Computed values

| compound | symmetry | functional | mixing energy relative to TiPtGe and TiPtSi in the F-43m structure [meV atom⁻¹] |
|---|---|---|---|
| Ti2Pt2SiGe | P-4m2 | MACE-MPA-0 (machine-learned potential) | -1.772 |